Simulation summary

## monoclinic Ag3Au3Ge10P12 (C2, #5)
r2SCAN+rVV10 results
theoretical band gap: 0.57 eV

## cubic TiReAl2 (Fm-3m, #225)
r2SCAN results
density: 8.09 g/cm³
cohesive energy: 5.10 eV/atom
states at Fermi level: 0.544 per eV per atom

## (0001) rhombohedral Lu5In5Te8Se2 surface (R-3m, #166)
r2SCAN results
surface energy: 0.12 J/m2

## cubic Fe5O8 (P4_332, #212)
r2SCAN results
volume: 10.9 Å³/atom

## rock-salt YN (Fm-3m), temperature: 300
HSE06 results
lattice thermal conductivity in its best direction at 300 K by the Boltzmann equation in HSE06: 21.35 W/(m K)
mean lattice thermal conductivity with one isotope of each element at 300 K by the Boltzmann equation in HSE06: 21.35 W/(m K)
share of the heat-carrying phonons' scattering that is by four-phonon collisions at 300 K by the Boltzmann equation in HSE06: 7.9 %
free path beyond which half of the heat is carried at 300 K by the Boltzmann equation in HSE06: 37.1 nm
lattice thermal conductivity along a at 300 K by the Boltzmann equation in HSE06: 21.35 W/(m K)
lattice thermal conductivity along b at 300 K by the Boltzmann equation in HSE06: 21.35 W/(m K)

## KZnInAs2 (Pnma), (011) surface
r2SCAN+rVV10 results
surface energy: 0.62 J/m2

## trigonal In3O (P-3m1, #164)
r2SCAN results
density: 7.09 g/cm³
cohesive energy: 3.24 eV/atom
states at Fermi level: 0.33 per eV per atom

## tetragonal Si3C2S2 (P-4m2, #115), temperature: 300, mass of: C, mass: 28.0
Boltzmann equation in r2SCAN+D4, with C's mass set to 28 results
share of the lattice thermal conductivity that is tunnelling between modes at 300 K by the Boltzmann equation in r2SCAN, with one element's mass changed: 0.12 %
share of the heat-carrying phonons' scattering that is by four-phonon collisions at 300 K by the Boltzmann equation in r2SCAN, with one element's mass changed: 3.7 %
free path beyond which half of the heat is carried at 300 K by the Boltzmann equation in r2SCAN, with one element's mass changed: 127.5 nm
lattice thermal conductivity along a at 300 K by the Boltzmann equation in r2SCAN, with one element's mass changed: 146.15 W/(m K)
lattice thermal conductivity along b at 300 K by the Boltzmann equation in r2SCAN, with one element's mass changed: 146.15 W/(m K)
lattice thermal conductivity along c at 300 K by the Boltzmann equation in r2SCAN, with one element's mass changed: 6.08 W/(m K)

## CuB3SeS3 (C2/m)
r2SCAN results
density: 3.76 g/cm³

## tetragonal MgAg4 (I4/m, #87)
anisotropic Eliashberg theory in r2SCAN results
superconducting temperature by anisotropic Eliashberg theory in r2SCAN: 0.0 K

## InGa4N5 (I-4)
HSE06 results
net magnetic moment: 0.00 μB/atom

## hexagonal V5Si3B (P6_3/mcm, #193)
r2SCAN results
resistivity at 300 K of a square wire 8 nm wide in r2SCAN, with any correction for spin-orbit coupling: 48.4 μΩ cm
Drude lifetime of the electrons at 300 K in r2SCAN, with any correction for spin-orbit coupling: 14.2 fs
phonon-limited resistivity at 77 K by Ziman's formula in r2SCAN, with any correction for spin-orbit coupling: 2.78 μΩ cm
plasma energy in r2SCAN, with any correction for spin-orbit coupling: 2.91 eV
rise of the phonon-limited resistivity with temperature at 300 K in r2SCAN, with any correction for spin-orbit coupling: 0.430 % per K
ratio of the highest to the lowest resistivity by direction in r2SCAN, with any correction for spin-orbit coupling: 1.32

## SrCN2 (Pnnm)
r2SCAN+rVV10 results
density: 3.30 g/cm³
cohesive energy: 5.82 eV/atom

## (10-10) hexagonal AgScO2 surface (P6_3/mmc, #194)
r2SCAN results
surface energy: 0.89 J/m2

## monoclinic Y3ONS2 (C2/m, #12)
Boltzmann equation in r2SCAN results
share of the lattice thermal conductivity that is tunnelling between modes at 300 K by the Boltzmann equation in r2SCAN: 2.50 %
ratio of the best direction's lattice thermal conductivity to the worst's at 300 K by the Boltzmann equation in r2SCAN: 2.12
lattice thermal conductivity in its worst direction at 300 K by the Boltzmann equation in r2SCAN: 5.22 W/(m K)
mean width of the phonons, as a share of their frequency, at 300 K by the Boltzmann equation in r2SCAN: 1.08 %
mean lattice thermal conductivity at 300 K by the Boltzmann equation in r2SCAN: 7.63 W/(m K)
mean lattice thermal conductivity in r2SCAN at 300 K in grains of 20 nm: 2.8 W/(m K)

## orthorhombic CaMnSiS4 (I222, #23)
HSE06 results
frequency of the strongest Raman line in HSE06: 391 cm⁻¹
scattering efficiency of the strongest Raman line above 50 cm⁻¹ in HSE06: 426.6 10⁻⁹ per cm and steradian
scattering efficiency of all the Raman lines above 50 cm⁻¹, longitudinal ones aside, in HSE06: 760.7 10⁻⁹ per cm and steradian
share of the strongest Raman line in the spectrum's area, in HSE06: 56 %
highest vibration at Γ, without the longitudinal shift, in HSE06: 531 cm⁻¹